| compound | space group | functional | absorption of a small sphere in water (400 to 700 nm) [μm²/μm³] | absorption of a small sphere in water (700 to 1350 nm) [μm²/μm³] |
|---|---|---|---|---|
| YSc2Mg6 | P6/mmm, hexagonal | DFT (r2SCAN) | 28 | 5.5 |
| Sc3HfAl8 | R3m | DFT (r2SCAN) | 13 | 3.3 |
| YCu2Ge2 | I4/mmm, tetragonal | DFT (r2SCAN) | 16 | 5.7 |
| Sr2Au2Bi | Immm | r²SCAN+rVV10 | 18 | 6.1 |
| NiRh5Zn4 | P4/mmm, tetragonal | DFT (r2SCAN) | 17 | 5.2 |
| Hg2GeSe | Pmn2_1, orthorhombic | r²SCAN+rVV10 | 14 | 6.6 |
| SrCuIn | P2_1/m, monoclinic | DFT (r2SCAN) | 24 | 6.2 |
| CaAu6In | Amm2, orthorhombic | DFT (r2SCAN) | 28 | 2.1 |
| GaZr4S8 | R-3m, rhombohedral | r²SCAN+rVV10 | 9.0 | 4.9 |
| HfCd | P4/nmm, tetragonal | DFT (r2SCAN) | 12 | 4.9 |
| PdRhSe4 | P2/m | r²SCAN+rVV10 | 14 | 4.5 |
| Au3Zn4Ga | P4/mmm, tetragonal | DFT (r2SCAN) | 8.4 | 2.4 |
| Cs2RbPa2O7 | I4/mmm, tetragonal | DFT (r2SCAN) | 3.4 | 7.0 |
| LaNi4Sn6 | Fmm2, orthorhombic | DFT (r2SCAN) | 13 | 5.4 |
| Ti3AuN | Cmcm, orthorhombic | DFT (r2SCAN) | 16 | 4.6 |
| Y6P2Se3S | C2/m, monoclinic | DFT (r2SCAN) | 24 | 15 |
| YHfAs2 | R-3m, rhombohedral | DFT (r2SCAN) | 13 | 14 |
| YCu9Sn2 | P4/mbm, tetragonal | DFT (r2SCAN) | 15 | 3.7 |
| FeCo7 | P4/mmm | DFT (r2SCAN) | 15 | 4.2 |
| AgPdO3 | Cmmm | DFT (r2SCAN) | 14 | 4.4 |
| ScCoAl4 | Cmcm | DFT (r2SCAN) | 12 | 4.5 |
| NiCuGa4 | I4/mcm, tetragonal | DFT (r2SCAN) | 12 | 3.3 |
| ZrRu3Al2 | P4/mmm, tetragonal | DFT (r2SCAN) | 11 | 10 |
| Ag4Zn3 | P6/mmm, hexagonal | DFT (r2SCAN) | 15 | 4.1 |